Computed values

Q: What does r2SCAN give for Al substituting for Ni at the coincidence interface of Si-terminated NiSi2(111) with O-terminated α-quartz SiO2(0001) (minimum-energy site, areal solute density 1/0.88 nm⁻², commensurate 7:4 surface cells, θ = 19.1°, ε(SiO2) = 2.4%, 2.4%) (remark: an idealized interface, with no sites tried inside the SiO2; the partner has distorted)?
A: The nearest Si neighbour distance from the Al solute is 2.40 angstrom, the nearest Ni neighbour distance from the Al solute is 2.45 angstrom, the nearest O neighbour distance from the Al solute is 2.95 angstrom, the Al solute charge from Bader analysis is 1.96 e and the Voronoi volume V_V of solute Al is 15.9 Å^3.